Calculated properties

compound, space group, theory, result
Sc₈GeTe₄Se₃, No. 166, r²SCAN, number of electrons in occupied 5s states per Te atom 1.7; centroid of the occupied Te 5s PDOS (EF = 0) -12.56 eV; number of electrons in occupied 5p states per Te atom 4.7; centroid of the occupied Te 5p PDOS (EF = 0) -4.16 eV; number of electrons in occupied 4p states per Se atom 4.7; centroid of the occupied Se 4p PDOS (EF = 0) -5.30 eV
Ba3MgGe2O8, P-3m1, r²SCAN, number of electrons in occupied 2p states per O atom 5.2; barycentre of the filled part of the O 2p band referenced to the valence band edge Ev -1.51 eV
BaCaAu2Al2, P-3m1, r²SCAN, number of electrons in occupied 5p states per Ba atom 6.0; centroid of the occupied Ba 5p PDOS (EF = 0) -13.86 eV; number of electrons in occupied 5d states per Au atom 9.7; centroid of the occupied Au 5d PDOS (EF = 0) -4.86 eV; number of electrons in occupied 3p states per Al atom 2.7; centroid of the occupied Al 3p PDOS (EF = 0) -2.08 eV
EuSn2I6, R-3m, r²SCAN+rVV10, number of electrons in occupied 5p states per I atom 5.2; barycentre of the filled part of the I 5p band referenced to the valence band edge Ev -3.79 eV
Fr₅PaO₅, No. 12, r²SCAN+rVV10, number of electrons in occupied 6d states per Pa atom 1.8; barycentre of the filled part of the Pa 6d band referenced to the valence band edge Ev -2.16 eV; number of electrons in occupied 5f states per Pa atom 1.6; barycentre of the filled part of the Pa 5f band referenced to the valence band edge Ev -1.10 eV; number of electrons in occupied 2p states per O atom 5.0; barycentre of the filled part of the O 2p band referenced to the valence band edge Ev -1.27 eV
Nb₃W₂B₆, No. 65, r²SCAN, number of electrons in occupied 4d states per Nb atom 4.1; centroid of the occupied Nb 4d PDOS (EF = 0) -3.97 eV; number of electrons in occupied 5d states per W atom 4.9; centroid of the occupied W 5d PDOS (EF = 0) -3.94 eV; number of electrons in occupied 2p states per B atom 2.5; centroid of the occupied B 2p PDOS (EF = 0) -5.57 eV
Zn₂Ga₄Al₅, No. 2, r²SCAN, number of electrons in occupied 3d states per Zn atom 9.9; centroid of the occupied Zn 3d PDOS (EF = 0) -7.90 eV; number of electrons in occupied 4s states per Ga atom 1.2; centroid of the occupied Ga 4s PDOS (EF = 0) -5.73 eV; number of electrons in occupied 4p states per Ga atom 2.1; centroid of the occupied Ga 4p PDOS (EF = 0) -4.28 eV
CrOF, No. 11, r²SCAN+U, number of electrons in occupied 3d states per Cr atom 4.0; barycentre of the filled part of the Cr 3d band referenced to the valence band edge Ev -2.96 eV; number of electrons in occupied 2p states per O atom 5.0; barycentre of the filled part of the O 2p band referenced to the valence band edge Ev -3.96 eV; number of electrons in occupied 2p states per F atom 5.6; barycentre of the filled part of the F 2p band referenced to the valence band edge Ev -5.87 eV